DFT results

r²SCAN ΔSCF on r²SCAN+rVV10 geometries run on Ru(0001)-(2×2) with 0.25 ML of O in hcp sites, Cl atom (in Cl2Si; bonded to Si, and to Ru of the surface) of reacted SiHCl3 (split into Cl2Si (on O and Ru), H (on Ru) and Cl (on Ru)), coverage 0.99 per nm² (remark: its lab check passed, but had no case like this; other products may be lower) finished: EB(Cl 2p3/2) (EF = 0, calibrated to one experimental line) = 198.82 eV